Simulation summary

With r2SCAN+rVV10 with HSE06 band edges, we obtain for the GaSb(110)/Mg₂V₂O₇(001) heterojunction a valence band offset of GaSb with respect to Mg₂V₂O₇ of 3.68 eV and a conduction band offset of GaSb with respect to Mg₂V₂O₇ of 0.07 eV.
With r2SCAN meta-GGA, we obtain for V dissolved in Mo at 500 K a free energy of grain boundary segregation of -0.024 eV, a ΔE_seg (deepest site) of -0.021 eV and a solute relaxation volume of -2.450 Å³.